Computed values

Within r2SCAN, Zn4S3Se in R3m is found to have a calculated largest gap near EF of 2.140 eV and a calculated energy gap between occupied and unoccupied states of 2.140 eV.